We ran r2SCANh on Sc2SeO5 (Aem2, orthorhombic) and found that its calculated minimum direct band gap is 4.805 eV.

When ordered Mg0.5Hg0.5S0.25Se0.75 (R3m, rhombohedral) is calculated with DFT (PBEsol) (remark: doubtful: the gap is so narrow that the bands may be crossed or inverted), the calculated minimum direct band gap is 0.040 eV.

When ScPb2TaO6 (P4/mbm) (-3% uniaxial strain along [100]) is calculated with sX-LDA, the calculated minimum direct band gap is 2.371 eV.

When C16H14IN3S2 (P1, triclinic) is calculated with PBEsol+D3(BJ), the calculated minimum direct band gap is 2.815 eV.